crystal; symmetry; functional; electronic DOS in a window of about ±0.2 eV centered on the Fermi energy [states/eV per atom]; Fermi velocity averaged over the Fermi surface [10⁵ m/s]; ħω_p (directional average) [eV]; c-axis Drude plasma frequency [eV]; (ρλ)_avg over directions [10⁻¹⁶ Ω m²]; resistivity–mean free path product in the basal plane [10⁻¹⁶ Ω m²]
CaLu3; P-6m2; DFT-r2SCAN; 1.428; 1.462; 1.756; 1.283; 34.59; 30.39